bare Si(100), with buckled dimers (p(2×2)), etch step COF2(g) → COF (on 2 Si) + F (on 1 Si) (COF2 breaking its C-F bond), 1.18 nm² cell by r2SCAN+rVV10 (remark: the adsorbed state is a chemically bound adduct; the path starts from an adduct) => ZPE correction to the adsorption energy before reaction 0.02 eV